DFT results

| Formula | Space group | System | Method | Calculated band-gap energy [eV] |
|---|---|---|---|---|
| orthorhombic ordered Sn0.5Si0.5O2 | Cmmm | +4.5% shear strain between [001] and [010] | GW (G₀W₀@PBE) | 4.29 |